crystal; symmetry; case; functional; remark; result
beta-trisilicon tetranitride; -; Au interstitial, S = 1/2 center with charge 0 and symmetry close to C_3h; PBEsol on HSE06 geometries; -; "total net spin on gold atoms 0.41 electrons; total net spin on nitrogen atoms 0.51 electrons; total net spin on silicon atoms 0.08 electrons"
diamond cubic Si; Fd-3m; Au on Si's site next to interstitial H, charge 0, spin 1, about Cs symmetry; DD-PBE0 on HSE06 geometries; the ground state is unsure; "total net spin on gold atoms 0.29 electrons; total net spin on hydrogen atoms 0.05 electrons; total net spin on silicon atoms 1.66 electrons"